Calculated properties

According to PBEsol on rescaled r2SCAN geometries, a freestanding (110) thin film (t = 1.11 nm) of TaC (Fm-3m, no. 225) (thickness of 7 atomic planes) (remark: not checked against measurements) has an energy per atom relative to the bulk crystal at 0 K of 0.447 eV atom⁻¹ and an energy relative to bulk, normalised to the nominal surface area (T = 0 K) of 3.59 J m⁻².